DFT results

crystal, space group, case, functional, remark, defect formation energy with E_F halfway between the VBM and CBM [eV]
N-wollastonite (YSiO2N), "C2/c, No. 15", "nitrogen antisite on the oxygen site, site 8f at 0.16 0.48 0.7, in the growth that favours it most", r²SCAN with HSE06 band edges, "By its imaginary polar vibration the perfect crystal would distort at 0 K, and these numbers are for the undistorted form", 0.93
rhombohedral yttrium oxyfluoride, -, "oxygen antisite on the fluorine site, in the growth that favours it most", r²SCAN with HSE06 band edges, -, -0.46
Sc11Nb3O24, P1, "Ti on Nb's site, site 1a at 0.1 0.58 0.29, in the growth that favours it most", r²SCAN with HSE06 band edges, further charges may be stable, 0.10
BaGe2O5, Cmce, "Sb on Ge's site, site 8f at 0 0.17 0.82, in the growth that favours it most", r²SCAN with HSE06 band edges, further charges may be stable, -0.58
BaSbO2Cl, "Cmcm, No. 63", "antimony antisite on the barium site, in the growth that favours it most", r²SCAN with HSE06 band edges, further charges may be stable, 0.87
rhombohedral Sb2Te3, R-3m, "O on Te's site, site 3a at 0 0 0, in the growth that favours it most", r²SCAN+rVV10 with HSE06 band edges, further charges may be stable, 1.33
potassium metatitanate (K2TiO3), "Cmcm, No. 63", "potassium self-interstitial, in the growth that favours it most", r²SCAN with HSE06 band edges, further charges may be stable, 0.84
titanite-type CaAlTaO5, -, "tungsten substitutional on tantalum, in the growth that favours it most", r²SCAN with HSE06 band edges, further charges may be stable, -0.32
Ca6SnO8, "Fm-3m, No. 225", "aluminum substitutional on tin, in the growth that favours it most", r²SCAN with HSE06 band edges, further charges may be stable, 1.04
ordered Hf0.5Ti0.5O2, "P-1, No. 2", "vanadium substitutional on hafnium, in the growth that favours it most", r²SCAN with HSE06 band edges, further charges may be stable, 0.75
monoclinic strontium zinc tungstate, -, "niobium substitutional on tungsten, in the growth that favours it most", r²SCAN with HSE06 band edges, "further charges may be stable; The perfect crystal gains by a distortion that a defect or a carrier set off in another calculation, so it is probably unstable at 0 K, and these numbers are for the undistorted form", -0.01
hafnia (HfO2), "Pca2_1, No. 29", "manganese substitutional on hafnium, in the growth that favours it most", r²SCAN with HSE06 band edges, further charges may be stable, 0.55
barium yttrium oxide (BaY2O4), "Pnma, No. 62", "lanthanum substitutional on barium, in the growth that favours it most", r²SCAN with HSE06 band edges, further charges may be stable, -1.22
Sr5Ga6O14, "P2_1/c, No. 14", "strontium self-interstitial, in the growth that favours it most", r²SCAN with HSE06 band edges, further charges may be stable, 0.98
K3(CO3)F, R-3c, "interstitial K, in the growth that favours it most", r²SCAN with HSE06 band edges, further charges may be stable, 0.73
cation-ordered rock-salt lithium orthoniobate, -, "fluorine substitutional on oxygen, site 24g at 0.12 0.12 0.64, in the growth that favours it most", r²SCAN with HSE06 band edges, -, -0.38